Calculated properties

## LaPdPb in P31m, In-on-Pb substitution, 1 out of 9
DFT-HSE06 results
density of states within about 0.4 eV of the Fermi energy: 0.333 states/eV per atom